Task: estimate the r²SCAN+rVV10 result for the reaction O-SiHCl2* + H → O-SiHCl* + HCl (ligand's removal by a hydrogen atom; following O-H* + SiHCl3 → O-SiHCl2* + HCl; the grafted Si is bonded to one O of the surface) on hydroxylated α-cristobalite SiO₂(101) (single silanols, 4.9 OH/nm²) (in-plane supercell area of 1.63 nm²).
Answer: vacuum-aligned highest occupied eigenvalue of the slab in the final state without any gas-phase product -5.74 eV, lowest unoccupied energy level of the product slab with respect to vacuum, without any gaseous by-product -3.24 eV and outward dipole of the supercell after the reaction and removal of any gaseous by-product, minus that of the pre-reaction surface -0.06 e Å

Task: estimate the r²SCAN+rVV10 result for Si(100)-(2×1), with one Cl on each dimer atom, after replacing 6.8 Cl per nm² by F (1.18 nm² cell) (remark: this method missed its lab check on level shifts).
Answer: E_HOMO of the slab (vs. vacuum level) -6.71 eV and E_LUMO − E_vac of the slab -5.48 eV